First-principles data

[r2SCAN] Sn3AlZr5 (11-20) (space group No. 193): E_vac − E_F = 3.94 eV
[r2SCAN] ZnPt5P (112) (space group No. 123): E_vac − E_F = 5.28 eV
[r2SCAN] Sr2PdSn6 (space group Cmce), (110) surface: E_vac − E_F = 3.71 eV
[RPBE] Pd3PrS4 (211) (space group No. 223): E_vac − E_F = 4.86 eV